Crystal	Space group	Case	Method	Remark	Result
β-Si$_3$N$_4$	-	Os$_{\mathrm{Si}}$, total spin moment of 1 μB in the +1 charge state and 0 μB in the 0 charge state	HISS	such values missed their lab check	full width at half maximum of the emission band at 0 K for electron capture at charge +1 0.51 eV; emission bandwidth at 0 K for hole capture by a center of charge 0 0.50 eV
first transition state in the aqueous oxidation of the Ge-Ge bond of GeH2F-GeH3 (a cluster model of germanium) by H2O2	-	3 further explicit waters, etchant at 1 mol/L, multistep oxidation; at this point: Ge-O forms and 2 H transfers	ωB97M-V/SMD//B3LYP-D4	-	Ge-Ge Wiberg bond order (bond to the leaving group) 0.95; IAO-derived charge of the germanium center 0.70 e; IAO charge on the leaving Ge 0.24 e; Ge-O Wiberg bond order (forming bond) 0.42
HfO$_2$/SiO$_2$/(001) Si heterostructure	-	Si atom (bonded to 1 O at 1.64 Å and 3 Si at 2.38 to 2.47 Å; 1.3 Å from the defect's centre; 0.2 Å into the Si from the Si/SiO2 interface at the channel's lower face) at an O vacancy (charge 0; 0.9 Å into the amorphous SiO2 from the Si/SiO2 interface at the channel's lower face) in a stack	PBEsol ΔSCF on HSE06 geometries	atoms' shifts narrowly missed their lab check; one small model of the interface; the frozen core made Si's shifts 12% too large in test molecules	Si 2p chemical shift relative to the same atom in the absence of the defect -0.43 eV; initial-state contribution to the Si 2p core-level shift relative to the same atom without the defect -0.10 eV; ΔE$_B$^final(Si 2p), screening term only, vs. the same atom without the defect -0.33 eV
gaseous TeMe2	-	name: dimethyltellurium	ωB97M-V//ωB97X-D3(BJ)	not checked against measurements; the ion is at best metastable	adiabatic electron affinity (AEA) -0.52 eV; VDE (anion) 0.38 eV
single W adatom on one layer of pseudomorphic Ir on Ru(0001)	-	-	transition-state theory on RPBE with r²SCAN+rVV10's prefactor	not checked against measurements; the added element's arrangement is assumed	surface-diffusion hop rate per path, lowest-barrier direction, 25 °C 11 s⁻¹; surface-diffusion hop rate per path, lowest-barrier direction, 100 °C 2300 s⁻¹; surface-diffusion hop rate per path, lowest-barrier direction, 250 °C 940000 s⁻¹; surface-diffusion hop rate per path, lowest-barrier direction, 400 °C 2.7e+07 s⁻¹
Al(CH$_3$CH(CH$_2$)CH$_3$)F(ad) dissociation to AlF(ad) + CH$_3$CH(CH$_2$)CH$_3$(ad) over Al$_3$Ta(110) with Al termination	-	-	harmonic transition-state theory on optB88-vdW//rev-vdW-DF2	the same calculation in rev-vdW-DF2 missed its lab check on barriers; the saddle has no imaginary mode on a rigid slab	log₁₀ of the forward rate constant k$_f$ (s⁻¹) at 200 °C 4.2; log₁₀ of the forward rate constant k$_f$ (s⁻¹) at 300 °C 5.8; log₁₀ of the forward rate constant k$_f$ (s⁻¹) at 400 °C 6.9; log10 of the reverse rate coefficient in s⁻¹ per surface site at 300 °C, for unit coverages of the reacting species 11.7
hydroxylated alpha-phase Al$_2$O$_3$ (0001) with 15.3 × 10¹⁴ bridging OH groups per cm²	-	surface O atom (bonded to 2 Al, and to In of the adsorbate; accepting an H bond from O; level with the adsorbate-free surface's top heavy atom) beside the adsorbed product of the step O-H* + InMe3 → O-InMe2* + CH4, adsorbed at an areal density of 0.73/nm²	HSE06 ΔSCF on r²SCAN+rVV10 geometries	its lab check passed, but had no case like this; the product may have lower forms	O 1s XPS binding energy referred to the vacuum level of the surface before adsorption and calibrated to a single measured peak 533.53 eV; binding energy offset of the oxygen 1s photoemission peak from the substrate's own peak -0.62 eV
α-quartz SiO$_2$(0001) with an initial geminal silanol density of 9.7 OH nm⁻², following HCl adsorption at 4.2 nm⁻²	-	in-plane supercell area: 1.44 nm2	r²SCAN+rVV10	-	mean Bader charge (added Cl held by hydrogen bonds alone) -0.68 e
one B atom on free-standing pristine monolayer h-BN	-	-	rev-vdW-DF2 on r²SCAN+rVV10 geometries	r2SCAN+rVV10 missed the one such barrier measured; bonds of the sheet break open; changing places with one of the sheet's atoms may be far easier; partly strain, at r2SCAN+rVV10's lattice constant	TS energy for crossing the sheet (free-atom reference) 1.07 eV
fcc Ir	#225	orientation-averaged, single crystal, diffuse surface scattering (p = 0)	r²SCAN + SOC + a Boltzmann size-effect model	-	ρ$_{film}$ (5 nm, 295 K) 9.11 micro-ohm cm; ρ$_{film}$ (10 nm, 295 K) 7.21 micro-ohm cm; ρ$_{film}$ (20 nm, 295 K) 6.22 micro-ohm cm; ρ$_{film}$ (50 nm, 295 K) 5.66 micro-ohm cm
glassy In$_2$O$_3$	-	O atom (bonded to 3 In at 2.09 to 2.15 Å) (the lower in coupling of 2 such), quenched structure 2, no defects	r²SCAN with semicore states	such values missed their lab check; a learned potential made the glass	oxygen-17 quadrupolar coupling C_Q 3.75 MHz
zinc-blende GaAs	F-43m	-	DFT-r2SCAN	-	highest phonon frequency ν$_{max}$ 8.66 THz; angle-averaged slow transverse acoustic (STA) wave speed 2.83 km s⁻¹; fast S-wave velocity V$_{S1}$ averaged over propagation directions 3.19 km s⁻¹; compressional wave speed averaged over propagation directions 5.10 km s⁻¹
gas-phase dissociation AlMe2(SH) → AlMe(SH) + CH3	-	-	CCSD(T)//ωB97X-D3(BJ)	not checked against measurements	BDE at 0 K 3.52 eV
unpassivated a-HfO$_2$ slab without adsorbates	-	aniline adsorbed, 1.19 nm² periodic slab model	transition-state theory on r²SCAN+rVV10	one patch of a glass that a learned potential made	activation energy for molecular desorption from the Arrhenius equation at 250 °C 2.00 eV; base-10 logarithm of the Arrhenius A factor for non-dissociative desorption in s⁻¹ at 250 °C 18.2; log10 of the rate coefficient for molecular desorption in s⁻¹ at 150 °C -5.7; log10 of the rate coefficient for molecular desorption in s⁻¹ at 250 °C -1.1; log10 of the rate coefficient for molecular desorption in s⁻¹ at 350 °C 1.9; log10 of the rate coefficient for molecular desorption in s⁻¹ at 450 °C 4.2
t-phase ZrO$_2$ (P42/nmc) with 6.25% Fe (cation-site basis) and 1.56% compensating O vacancies (O-site basis)	-	no applied stress, one SQS realization with cell contents Zr$_{30}$Fe$_2$O$_{63}$	r²SCAN+rVV10	this method missed its lab check; the cell is held, and may deform if free	⟨ε^S⟩, static relative permittivity 49.7; ε$_{min}$^S (static, smallest principal value) 19.8; intermediate principal component of the static permittivity tensor (clamped) 56.8; maximum principal value of the clamped static dielectric tensor (constant strain) 72.5
gas-phase DEA channel MgH(OH) + e⁻ → MgH + OH⁻	-	-	CCSD(T)//ωB97X-D3(BJ)	not checked against measurements	thermochemical onset at 0 K 3.04 eV
gas-phase dissociative ionization e⁻ + MoCpH(CO)3 → MoH(CO)3⁺ + Cp + 2 e⁻	-	-	ωB97M-V//ωB97X-D3(BJ)	not checked against measurements	thermochemical onset at 0 K 12.13 eV
AlN(10-10), with one NH2 on each top Al and one H on each top N	-	reaction N-H* + N-AlMeCl* → (N)2AlCl* + CH4 (later ligand exchange; following N-H* + AlMe2Cl → N-AlMeCl* + CH4; the grafted Al is bonded to one N and one NH2 of the surface), 0.93 nm² cell	r²SCAN+rVV10	not checked against measurements; may be largely strain	reaction energy including product desorption 0.65 eV; energy of reaction to the adsorbed products (desorption not included) 0.47 eV; E$_{des}$ (product) 0.17 eV
atomic S adsorbed on bare NiSi(010), in the setting Pnma, whose b is the shortest axis	-	areal density of adsorbates: 0.89 nm⁻²	r²SCAN+rVV10	the thin slab distorts; the surface is metastable, as it has a lower form; a bond of the surface opens	E$_{def}$(surface) 0.20 eV; interaction energy of the deformed adsorbate and surface -5.44 eV; ΔE$_c$,nl on adsorption (nonlocal dispersion term) -0.19 eV; ΔE$_{ZPE}$ on adsorption 0.05 eV; largest harmonic wavenumber of the adsorbed species 469 cm⁻¹
amorphous InGaZnO4	-	Ga atom (bonded to 4 O; 3.36 Å from the defect) at interstitial H (charge -1; as H on metal; nearest metals Zn at 1.7 Å, In at 1.9 Å, Zn at 2.6 Å, Zn at 3.4 Å and Ga at 3.4 Å)	DFT-r2SCAN	not checked against measurements; a learned potential made the glass; usually not the lowest form at this charge; without the cell's charged background, about 0.2 eV higher per unit of positive charge; with the core hole its sign may differ	Ga 1s binding energy shift in the initial-state approximation, relative to the Ga mean in the pristine film 0.20 eV; initial-state contribution to the Ga 1s binding energy shift, referenced to the same atom with no defect present 0.16 eV
Cl-covered Si(001)-2×1, strained by −3.0% in its plane	-	reaction GeH4(g) + Cl* → H* + GeH3Cl(g) (exchange with a surface group; the two bonds swap partners) at a surface Si atom, 2.22 nm² cell	ωB97M-V//r²SCAN+rVV10	not checked against measurements; includes a rearrangement after desorption	overall energy barrier including desorption (largest rise from any state to a later one) 1.82 eV
GaN with 16.7% cation-site Sc doping in the layered-hexagonal (h-BN-type) phase, layers held planar	-	+1% biaxial strain relative to the wurtzite phase's (0001) plane, one Ga$_{40}$Sc$_8$N$_{48}$ SQS cell	DFT-r2SCAN	not checked against measurements	lattice constant a 3.274 angstrom; unit-cell edge c 4.900 angstrom
orthorhombic TiSi	#62	V_Ti–H complex, H coordinated by 3 Ti and 4 Si, vacancy formation energy included, H referenced to H$_2$ gas and removed Ti to elemental Ti	PBEsol on rescaled r²SCAN geometries	not checked against measurements	solution energy E$_{sol}$ excluding zero-point energy 3.19 eV; energy of solution corrected for zero-point vibrations using r2SCAN frequencies 3.22 eV
amorphous In-Zn-O with In:Zn = 1:3	-	O atom (neighbours Zn at 2.05 Å (which has 4 O), Zn at 2.05 Å (4 O), Zn at 2.13 Å (3 O), In at 2.16 Å (5 O); 1.91 Å from the defect) at an O vacancy (charge 0; the missing O was bonded to 1 In and 3 Zn; nearest metals Zn at 1.4 Å, Zn at 1.8 Å, In at 2.0 Å, Zn at 2.5 Å and Zn at 3.1 Å), spectrum broadened by 1 eV, photon energies calibrated using the experimental ZnO peak	r²SCAN with a full core hole	not checked against measurements; a learned potential made the glass; the structure isn't a minimum in HSE06	peak absorption cross section at the oxygen K edge (1st peak out of 2) 1.04 Mb; X-ray absorption cross-section σ at the 2nd of 2 O K-edge peaks 0.46 Mb